* TiSn9O20 (C2/m), promethium at the tin position (PmSn), site 4i at 0.2 0 0.2: r2SCAN with HSE06 band edges (remark: further charges may be stable) emission width at 300 K (electron capture at charge 0) 0.62 eV
* Li5La5Si4N12 (P-4b2), Li on La's site, site 2d at 0 0.5 0.5: r2SCAN with HSE06 band edges (remark: further charges may be stable) emission width at 300 K (electron capture at charge -1) 0.52 eV
* monoclinic ZrO2 (P21/c), P on Zr's site: r2SCAN with HSE06 band edges emission width at 300 K (hole capture at charge -1) 0.74 eV
* rhombohedral barium titanate (R3m), oxygen self-interstitial (O_i): DD-RSH-CAM emission width at 300 K (electron capture at charge +1) 0.93 eV
* AlN (aluminum nitride), magnesium at the aluminum position (MgAl): r2SCAN with HSE06 band edges (remark: further charges may be stable) emission width at 300 K (electron capture at charge 0) 0.56 eV
* BaHfSi3O9 (P-6c2), hafnium on the silicon site (HfSi): r2SCAN with HSE06 band edges emission width at 300 K (electron capture at charge +1) 0.80 eV
* wurtz-stannite Ag2CdSiS4, fluorine at the sulfur position (FS), site 2a at 0 0.39 0.87: r2SCAN with HSE06 band edges emission width at 300 K (hole capture at charge -1) 0.31 eV
* SiS2 (P21/c), B on Si's site: r2SCAN+rVV10 with HSE06 band edges emission width at 300 K (electron capture at charge 0) 0.47 eV
* BeZnSi2P4 (I-4), nickel at the zinc position (NiZn): r2SCAN with HSE06 band edges emission width at 300 K (hole capture at charge -1) 0.21 eV
* SrAu2S2 (I41/amd), sulfur self-interstitial (S_i): r2SCAN+rVV10 with HSE06 band edges (remark: further charges may be stable) emission width at 300 K (hole capture at charge -2) 0.28 eV
* SrGa2O4 (strontium gallate) (P21/c), nitrogen at the oxygen position (NO), site 4e at 0.15 0.24 0.08: r2SCAN with HSE06 band edges emission width at 300 K (hole capture at charge -1) 0.64 eV
* 4H-SiC (P63mc), Li on Si's site, site 2a at 0 0 0: DD-RSH-CAM emission width at 300 K (hole capture at charge -2) 0.41 eV